Relaxed structures from a DFT study of Cd on Al's site at the threading screw (c-type) dislocation in AlN (P63mc)

They can include metastable forms and reference structures, such as a clean host or a free molecule. Learned potentials proposed many of the starting structures, and made any amorphous part.

The host after the guest has left (336 Al and 336 N atoms), relaxed in r2SCAN:
672
Lattice="17.0646 -18.8737 2.4891 20.2065 18.8737 -2.4891 0 0 9.9566" pbc="T T T"
N 26.641 11.679 -1.406
N 15.809 14.361 -1.362
N 17.366 11.681 -1.348
N 20.453 11.692 -1.211
N 23.549 11.69 -1.231
N 18.894 14.409 -1.118
N 21.998 14.402 -1.053
Al 14.228 9.887 -1.04
Al 26.669 9.875 -0.857
Al 15.781 12.562 -0.864
Al 15.8 7.22 -0.831
Al 17.346 9.887 -0.779
N 20.435 17.109 -0.804
Al 25.117 7.181 -0.729
Al 20.45 9.886 -0.656
Al 23.56 9.884 -0.683
Al 25.115 12.576 -0.668
Al 17.347 4.502 -0.556
Al 18.899 7.189 -0.649
Al 22.007 7.187 -0.613
Al 18.891 12.586 -0.639
Al 22.003 12.582 -0.576
Al 17.318 15.28 -0.55
Al 20.452 4.495 -0.459
Al 23.567 4.489 -0.502
Al 20.442 15.277 -0.401
Al 18.903 1.807 -0.226
Al 22.008 1.803 -0.21
N 34.35 1.829 -0.237
N 4.908 4.511 -0.105
Al 23.533 -0.886 0.121
Al 1.788 0.886 0.09
Al 4.888 0.885 0.092
Al 35.94 0.885 0.132
N 7.975 4.618 0.095
Al 14.122 -0.924 0.206
N 9.328 2.075 0.172
N 32.829 4.543 0.234
Al 26.585 -0.915 0.282
Al 7.932 0.93 0.252
N 31.154 1.929 0.334
Al 32.788 1.029 0.387
N 9.595 7.211 0.396
Al 15.771 -3.58 0.502
Al 25.085 -3.587 0.521
Al 6.448 3.599 0.481
N 11.155 9.899 0.529
N 11.065 -4.5 0.612
N 29.762 -4.523 0.639
Al 29.655 -1.099 0.588
N 11.154 4.503 0.585
Al 11.059 1.499 0.673
N 29.67 4.538 0.734
Al 12.666 -3.528 0.833
Al 7.977 6.353 0.804
N 12.706 7.203 0.751
Al 26.627 -6.299 0.874
Al 28.136 -3.635 0.91
N 31.336 -1.882 0.913
Al 9.443 3.772 0.881
N 28.173 7.206 0.909
N 14.256 9.895 0.861
N 12.87 1.959 1.04
Al 31.31 3.669 0.992
N 26.627 9.882 1.042
N 15.811 12.588 1.033
N 7.974 -4.487 1.065
N 14.279 4.551 1.094
N 15.815 7.206 1.07
N 17.361 9.892 1.12
Al 11.129 -6.285 1.193
Al 29.732 -6.299 1.244
N 9.554 -1.738 1.229
N 26.587 4.517 1.154
Al 11.114 6.304 1.161
N 25.072 7.196 1.167
N 20.449 9.891 1.245
N 23.537 9.897 1.217
N 25.087 12.597 1.234
Al 9.569 -8.995 1.34
N 28.069 1.833 1.317
N 17.346 4.469 1.344
Al 29.763 6.31 1.328
N 18.9 7.178 1.252
N 21.991 7.182 1.289
Al 12.67 8.997 1.303
N 18.906 12.601 1.261
N 21.996 12.601 1.324
N 17.364 15.306 1.348
N 4.895 -4.477 1.351
N 20.442 4.469 1.443
N 23.536 4.474 1.401
Al 14.224 11.685 1.444
Al 9.561 -3.62 1.521
Al 31.274 -3.601 1.495
N 6.421 -1.774 1.532
Al 28.215 8.991 1.491
N 20.452 15.302 1.498
Al 8.013 -6.302 1.564
N 34.359 -1.738 1.595
N 15.771 1.746 1.582
N 25.075 1.768 1.616
Al 12.701 3.68 1.557
Al 28.164 3.673 1.634
Al 14.234 6.341 1.569
Al 15.786 9.001 1.609
N 3.34 -1.769 1.669
N 18.883 1.765 1.676
N 21.99 1.766 1.692
Al 26.646 6.316 1.67
Al 25.099 8.988 1.733
Al 17.343 11.677 1.728
Al 26.648 11.655 1.678
Al 15.795 14.355 1.694
Al 17.334 6.292 1.81
Al 18.893 8.983 1.794
Al 21.999 8.986 1.839
Al 23.551 11.683 1.847
Al 6.463 -3.61 1.922
Al 15.772 3.604 1.915
Al 20.444 6.288 1.917
Al 23.55 6.292 1.876
Al 20.446 11.682 1.865
N 17.308 -0.932 1.997
N 20.432 -0.926 1.987
N 23.539 -0.932 2.023
N 1.792 0.926 1.992
N 4.894 0.931 1.998
N 35.952 0.941 2.029
Al 29.53 1.026 2.007
Al 25.103 3.609 1.991
Al 18.892 14.374 1.959
Al 21.999 14.377 2.024
Al 3.35 -3.601 2.076
N 14.099 -0.977 2.125
N 7.938 0.942 2.117
Al 18.885 3.597 2.079
Al 21.995 3.597 2.102
Al 7.875 -0.885 2.228
N 26.601 -0.939 2.156
Al 32.762 -0.903 2.213
Al 10.667 -0.718 2.207
Al 14.138 0.946 2.19
N 18.859 -14.374 2.34
N 18.878 -3.61 2.265
N 21.995 -3.612 2.279
Al 4.884 -0.91 2.338
N 29.528 -0.715 2.344
Al 17.319 0.909 2.34
Al 26.601 0.908 2.288
N 32.818 1.005 2.251
Al 20.448 17.068 2.27
N 15.738 -14.368 2.444
N 20.434 -6.292 2.443
N 15.756 -3.617 2.398
N 25.109 -3.614 2.423
Al 1.788 -0.909 2.374
Al 35.939 -0.903 2.355
Al 20.436 0.908 2.377
Al 23.541 0.91 2.372
N 10.967 0.999 2.434
N 6.468 3.624 2.388
N 17.312 -11.684 2.527
N 20.423 -11.675 2.489
N 18.875 -8.986 2.527
N 17.322 -6.297 2.5
N 23.552 -6.294 2.533
N 23.522 -11.637 2.604
N 15.767 -8.996 2.646
N 21.983 -8.972 2.554
N 14.199 -11.666 2.712
N 25.106 -8.977 2.728
N 14.209 -6.336 2.704
N 12.638 -3.68 2.738
Al 15.745 -1.767 2.735
Al 18.876 -1.781 2.67
Al 21.987 -1.781 2.686
Al 3.347 1.784 2.678
N 9.548 3.698 2.74
N 8.022 6.329 2.704
N 26.669 -6.285 2.773
N 28.222 -3.576 2.796
Al 25.086 -1.778 2.795
Al 6.427 1.787 2.776
Al 34.439 1.791 2.829
N 31.336 3.814 2.847
Al 17.309 -15.293 2.887
Al 20.414 -15.292 2.859
N 12.64 -8.987 2.906
Al 20.436 -4.475 2.916
Al 18.873 -12.594 3.041
N 11.069 -11.67 3.032
Al 17.332 -4.476 2.974
Al 23.543 -4.476 2.998
Al 9.486 1.852 3.047
Al 4.904 4.49 2.97
Al 14.204 -15.268 3.073
Al 21.969 -12.581 3.081
Al 20.429 -9.883 3.112
Al 18.885 -7.181 3.077
Al 21.983 -7.171 3.098
N 11.082 -6.298 3.094
N 29.781 -6.269 3.142
Al 28.246 -1.71 3.082
N 11.156 6.278 3.062
Al 15.772 -12.588 3.152
Al 17.334 -9.894 3.155
Al 23.52 -9.859 3.219
N 9.529 -8.984 3.239
Al 15.793 -7.2 3.205
Al 14.244 -4.535 3.186
Al 7.972 4.525 3.226
N 29.734 6.321 3.225
N 12.707 8.969 3.204
Al 14.231 -9.881 3.343
Al 25.088 -7.174 3.265
Al 26.643 -4.467 3.251
Al 12.726 -1.956 3.322
Al 31.471 2.071 3.342
Al 32.927 4.593 3.326
N 14.269 11.657 3.343
Al 12.674 -12.559 3.412
N 9.421 -3.722 3.391
N 31.349 -3.52 3.42
N 28.188 8.997 3.391
Al 26.634 -9.87 3.465
Al 12.678 -7.197 3.493
N 7.953 -6.327 3.465
N 12.67 3.524 3.455
N 28.069 3.771 3.512
N 14.249 6.27 3.464
Al 9.562 7.194 3.466
N 15.811 8.968 3.508
Al 11.119 -9.887 3.649
Al 28.19 -7.176 3.564
N 26.603 6.342 3.572
N 25.077 8.998 3.635
Al 11.121 9.884 3.608
N 17.379 11.657 3.626
N 26.631 11.673 3.58
N 15.86 14.318 3.585
Al 11.099 -4.51 3.677
Al 29.736 -4.471 3.699
N 29.704 1.602 3.669
Al 11.071 4.496 3.683
N 17.35 6.264 3.71
N 18.91 8.966 3.694
N 21.997 8.981 3.741
N 23.546 11.699 3.748
N 6.424 -3.575 3.832
N 10.961 -1.373 3.804
N 15.789 3.561 3.806
Al 29.769 4.519 3.804
N 20.447 6.268 3.817
N 23.535 6.278 3.779
Al 12.661 7.187 3.841
N 20.458 11.686 3.766
Al 9.564 -7.204 3.854
N 25.077 3.584 3.898
Al 14.226 9.871 3.941
N 18.914 14.39 3.86
N 22.005 14.404 3.926
N 3.336 -3.572 3.976
N 18.89 3.57 3.978
N 21.989 3.57 4.002
Al 28.216 7.207 3.983
N 7.898 -0.866 4.075
N 32.878 -0.854 4.129
N 14.131 0.867 4.105
Al 14.199 4.485 4.149
Al 15.777 7.184 4.148
Al 26.659 9.879 4.126
Al 15.803 12.531 4.112
Al 7.963 -4.592 4.181
Al 9.283 -2.052 4.212
N 4.875 -0.875 4.238
N 17.317 0.876 4.234
N 26.633 0.898 4.168
Al 17.344 9.867 4.199
N 20.456 17.108 4.174
N 1.793 -0.877 4.273
N 35.975 -0.869 4.25
N 20.441 0.88 4.276
N 23.548 0.878 4.273
Al 12.469 1.768 4.262
Al 28.051 2.071 4.299
Al 26.612 4.598 4.278
Al 18.888 7.18 4.329
Al 25.089 7.22 4.256
Al 20.447 9.882 4.323
Al 23.55 9.896 4.298
Al 18.898 12.572 4.341
Al 25.113 12.583 4.311
Al 4.896 -4.502 4.429
Al 31.419 -1.9 4.356
Al 17.318 4.489 4.42
Al 21.995 7.191 4.367
Al 22.003 12.585 4.404
Al 17.345 15.252 4.431
Al 20.438 4.492 4.519
Al 23.544 4.5 4.479
N 15.812 -1.822 4.63
N 18.905 -1.808 4.569
N 22.025 -1.807 4.587
Al 34.414 -1.812 4.641
N 3.375 1.812 4.579
Al 15.714 1.801 4.602
Al 20.451 15.275 4.578
Al 6.426 -1.807 4.669
N 25.176 -1.803 4.697
N 6.51 1.811 4.678
Al 18.873 1.804 4.745
Al 25.105 1.814 4.704
N 34.478 1.832 4.716
N 17.311 -15.257 4.788
N 20.423 -15.259 4.761
N 20.453 -4.493 4.818
Al 3.342 -1.807 4.754
Al 21.997 1.805 4.77
N 18.878 -12.574 4.942
N 17.339 -4.502 4.874
N 23.58 -4.491 4.901
N 9.689 1.858 4.904
N 4.934 4.503 4.873
N 14.202 -15.234 4.97
N 21.986 -12.565 4.983
N 20.44 -9.878 5.013
N 18.891 -7.189 4.978
N 22.004 -7.179 4.999
N 15.765 -12.563 5.053
N 17.333 -9.889 5.056
N 23.548 -9.866 5.12
N 15.793 -7.219 5.104
N 14.27 -4.61 5.082
N 26.705 -4.504 5.149
N 28.428 -1.82 5.054
Al 17.356 -0.882 5.069
Al 20.458 -0.883 5.064
Al 23.58 -0.879 5.1
Al 1.819 0.885 5.073
Al 4.929 0.882 5.082
Al 36.008 0.878 5.125
N 8.052 4.518 5.117
Al 17.313 -17.09 5.187
N 14.216 -9.86 5.242
N 25.121 -7.189 5.165
N 12.914 -2.071 5.154
Al 14.311 -0.928 5.231
Al 26.754 -0.889 5.21
Al 8.121 0.924 5.182
N 31.641 2.106 5.157
N 32.904 4.615 5.223
N 12.67 -12.498 5.305
Al 18.898 -3.575 5.344
Al 32.972 0.931 5.299
Al 18.873 -14.391 5.418
N 26.666 -9.887 5.363
N 12.65 -7.197 5.395
Al 22.005 -3.574 5.357
N 9.608 7.196 5.364
Al 15.78 -14.381 5.526
N 11.09 -9.874 5.548
N 28.23 -7.208 5.462
Al 20.442 -6.272 5.521
Al 15.798 -3.593 5.464
Al 25.118 -3.572 5.506
Al 30.036 1.214 5.451
Al 6.473 3.582 5.476
N 11.154 9.88 5.507
Al 17.336 -11.689 5.606
Al 20.427 -11.683 5.568
Al 18.888 -8.98 5.605
Al 21.981 -8.969 5.634
Al 17.346 -6.281 5.575
Al 23.546 -6.271 5.612
N 11.087 -4.496 5.577
N 29.823 -4.543 5.593
N 11.176 4.5 5.577
Al 23.514 -11.663 5.691
Al 15.802 -8.992 5.727
Al 11.184 -1.499 5.655
N 29.766 4.507 5.706
N 12.704 7.187 5.738
Al 14.248 -11.65 5.795
Al 25.085 -8.977 5.805
N 9.536 -7.194 5.755
Al 14.271 -6.343 5.797
Al 26.646 -6.284 5.847
Al 28.225 -3.588 5.839
Al 9.575 3.529 5.802
Al 8.015 6.296 5.776
N 14.259 9.877 5.84
Al 12.801 -3.767 5.868
N 28.192 7.198 5.884
Al 12.68 -8.986 5.984
N 9.371 -1.955 6.024
Al 31.431 3.694 6.009
N 14.268 4.483 6.031
N 15.811 7.184 6.043
N 26.644 9.896 6.026
N 15.829 12.553 6.012
Al 11.125 -11.665 6.115
N 7.962 -4.547 6.086
N 17.366 9.875 6.098
Al 11.129 -6.296 6.159
Al 29.738 -6.314 6.22
N 31.435 -1.967 6.191
N 12.684 1.737 6.199
N 28.302 1.82 6.173
N 26.662 4.492 6.181
Al 11.112 6.283 6.152
N 18.905 7.174 6.23
N 25.094 7.189 6.157
N 20.455 9.888 6.224
N 23.547 9.897 6.198
N 18.912 12.593 6.242
N 25.101 12.606 6.211
Al 9.572 -8.986 6.317
N 4.895 -4.468 6.33
Al 29.85 -1.013 6.281
N 17.349 4.472 6.323
Al 29.785 6.292 6.284
N 22.001 7.179 6.268
Al 12.672 8.983 6.284
N 22.004 12.601 6.304
N 17.363 15.289 6.334
N 20.454 4.468 6.421
N 23.559 4.466 6.379
Al 14.23 11.666 6.419
Al 31.325 -3.752 6.535
Al 9.54 -3.675 6.546
N 34.45 -1.784 6.533
N 15.821 1.773 6.506
Al 12.68 3.618 6.488
Al 14.23 6.297 6.524
Al 28.227 8.989 6.468
N 20.458 15.302 6.477
Al 8.008 -6.337 6.567
N 6.471 -1.744 6.566
N 25.16 1.747 6.603
N 18.906 1.768 6.646
Al 28.269 3.599 6.641
Al 15.786 8.984 6.583
N 3.358 -1.764 6.656
N 22.021 1.765 6.671
Al 26.677 6.304 6.663
Al 25.114 8.99 6.715
Al 17.351 11.661 6.709
Al 26.673 11.683 6.655
Al 15.807 14.313 6.699
Al 17.337 6.291 6.789
Al 18.899 8.978 6.774
Al 22.006 8.985 6.818
Al 20.453 11.68 6.844
Al 23.563 11.687 6.825
Al 6.469 -3.602 6.902
Al 15.78 3.608 6.892
Al 20.451 6.287 6.896
Al 23.563 6.287 6.856
Al 18.895 14.373 6.936
N 17.353 -0.93 6.974
N 20.459 -0.924 6.965
N 23.578 -0.929 6.996
N 1.805 0.928 6.974
N 4.934 0.934 6.978
N 35.951 0.924 7.028
Al 25.134 3.595 6.968
Al 22.008 14.379 7.002
N 17.331 -17.059 7.088
Al 3.356 -3.596 7.059
N 26.739 -0.968 7.104
N 14.306 -0.941 7.096
N 8.143 0.979 7.103
Al 18.894 3.599 7.054
Al 22.011 3.596 7.082
N 18.893 -3.61 7.245
Al 8.104 -0.942 7.172
Al 32.916 -0.939 7.183
Al 11.575 0.72 7.182
Al 14.367 0.885 7.204
Al 26.763 0.927 7.241
N 32.826 0.902 7.168
N 18.877 -14.372 7.32
N 22.009 -3.61 7.256
Al 4.922 -0.906 7.322
Al 17.36 0.911 7.314
Al 20.451 17.068 7.253
N 15.764 -14.36 7.426
N 20.442 -6.294 7.422
N 15.779 -3.62 7.37
N 25.129 -3.613 7.402
N 11.277 -0.997 7.414
Al 1.804 -0.908 7.356
Al 35.965 -0.919 7.351
Al 20.46 0.91 7.353
Al 23.585 0.911 7.351
N 6.487 3.621 7.372
N 17.323 -11.68 7.507
N 20.435 -11.679 7.469
N 18.881 -8.987 7.506
N 21.992 -8.981 7.534
N 17.331 -6.299 7.477
N 23.558 -6.296 7.512
N 23.546 -11.67 7.588
N 15.776 -8.987 7.628
N 14.221 -11.639 7.696
N 25.108 -8.99 7.705
N 14.226 -6.322 7.697
N 26.667 -6.314 7.743
N 12.696 -3.694 7.728
N 28.245 -3.656 7.733
Al 18.903 -1.78 7.652
Al 22.009 -1.779 7.661
Al 25.12 -1.765 7.747
Al 3.364 1.784 7.653
Al 6.496 1.771 7.712
N 9.604 3.682 7.708
N 8.034 6.34 7.667
Al 20.432 -15.293 7.838
Al 15.818 -1.784 7.756
Al 34.366 1.751 7.81
Al 17.328 -15.291 7.868
N 12.646 -8.976 7.885
Al 17.346 -4.482 7.95
Al 20.446 -4.476 7.895
N 31.257 3.497 7.898
Al 14.231 -15.278 8.044
Al 18.881 -12.594 8.022
N 11.091 -11.655 8.016
Al 23.551 -4.475 7.976
Al 12.755 -1.849 8.031
Al 4.911 4.482 7.951
Al 15.78 -12.584 8.133
Al 21.981 -12.59 8.064
Al 17.339 -9.892 8.137
Al 20.434 -9.886 8.091
Al 18.891 -7.183 8.056
Al 21.988 -7.176 8.076
N 11.088 -6.274 8.061
N 29.774 -6.313 8.121
N 11.159 6.3 8.053
Al 23.529 -9.88 8.197
N 9.537 -8.968 8.219
Al 15.802 -7.196 8.194
Al 25.085 -7.189 8.242
Al 14.273 -4.52 8.214
Al 26.641 -4.508 8.214
Al 28.104 -1.878 8.19
N 29.808 -1.034 8.196
Al 7.999 4.539 8.155
N 29.733 6.241 8.19
N 12.709 8.985 8.183
Al 14.238 -9.868 8.328
Al 9.515 1.959 8.296
Al 32.858 4.45 8.308
N 14.261 11.672 8.318
Al 12.701 -12.532 8.404
Al 26.633 -9.889 8.442
N 31.365 -3.715 8.405
N 9.571 -3.522 8.445
Al 31.151 1.631 8.387
N 12.821 3.724 8.358
N 14.289 6.328 8.424
Al 9.564 7.2 8.45
N 28.195 8.969 8.368
Al 12.682 -7.187 8.467
Al 28.183 -7.202 8.546
N 7.994 -6.271 8.462
N 28.192 3.442 8.549
N 15.818 8.993 8.483
Al 11.124 -9.878 8.63
Al 11.142 4.512 8.642
N 26.649 6.253 8.557
N 25.095 8.974 8.612
Al 11.12 9.889 8.586
Al 11.171 -4.493 8.674
Al 29.726 -4.536 8.705
N 17.362 6.276 8.691
N 18.911 8.976 8.674
N 22.002 8.979 8.718
Al 9.581 -7.187 8.844
N 6.453 -3.561 8.793
N 11.28 1.377 8.778
N 15.819 3.576 8.802
Al 29.765 4.445 8.808
N 20.455 6.271 8.796
N 23.548 6.265 8.754
Al 12.677 7.205 8.807
N 25.091 3.548 8.861
N 3.352 -3.571 8.957
Al 31.437 -1.966 9.034
N 32.921 -0.902 9.034
N 29.752 0.313 8.963
N 18.908 3.571 8.953
N 22.001 3.569 8.98
Al 28.228 7.174 8.968
Al 8.042 -4.487 9.139
N 8.109 -0.863 9.088
N 14.343 0.869 9.05
Al 14.279 4.593 9.146
N 4.925 -0.874 9.215
N 26.64 0.809 9.15
N 17.368 0.877 9.214
N 23.553 0.869 9.246
Al 12.958 2.055 9.184
Al 26.68 4.463 9.228
Al 9.767 -1.768 9.251
N 1.803 -0.879 9.255
N 35.966 -0.881 9.251
N 20.455 0.878 9.251
Al 4.924 -4.492 9.405
Al 28.266 1.657 9.42
Al 6.526 -1.8 9.585
N 18.873 -1.809 9.553
N 21.99 -1.812 9.561
N 25.085 -1.831 9.645
Al 34.387 -1.809 9.645
N 3.34 1.813 9.552
N 6.431 1.827 9.608
Al 15.817 1.808 9.642
N 20.43 -15.259 9.738
Al 3.37 -1.804 9.724
N 15.734 -1.808 9.658
Al 25.13 1.792 9.667
N 17.308 -15.262 9.768
N 20.436 -4.496 9.796
N 14.182 -15.279 9.944
N 18.872 -12.575 9.921
N 17.311 -4.498 9.853
N 23.554 -4.504 9.877
N 12.551 -1.856 9.889
N 15.752 -12.579 10.033
N 21.988 -12.57 9.964
N 17.319 -9.888 10.037
N 20.433 -9.88 9.992
N 18.877 -7.189 9.958
N 21.993 -7.184 9.977
N 28.085 -1.954 10.025
Al 20.434 -0.885 10.043
N 23.543 -9.87 10.095
N 15.763 -7.2 10.091
N 25.107 -7.201 10.143
N 14.19 -4.516 10.105
N 26.657 -4.545 10.116
Al 17.317 -0.881 10.058
Al 17.306 -17.093 10.168
N 14.198 -9.887 10.227
N 12.633 -12.596 10.301
N 26.664 -9.885 10.343
Al 18.88 -3.577 10.322
Al 21.987 -3.578 10.335
Al 18.87 -14.395 10.395
N 12.633 -7.199 10.366
N 28.221 -7.207 10.446
Al 15.755 -14.402 10.497
Al 20.424 -11.686 10.545
N 11.085 -9.9 10.529
Al 20.432 -6.274 10.499
Al 17.323 -11.694 10.583
Al 18.878 -8.982 10.583
Al 21.976 -8.972 10.61
Al 17.33 -6.278 10.558
Al 23.535 -6.278 10.589
Al 23.518 -11.665 10.66
Al 15.78 -8.991 10.706
N 9.539 -7.196 10.741
Al 14.218 -11.694 10.773
Al 25.079 -8.982 10.783
Al 14.227 -6.295 10.769
Al 12.67 -8.991 10.963
Al 11.11 -11.703 11.09
N 17.287 -17.062 12.067
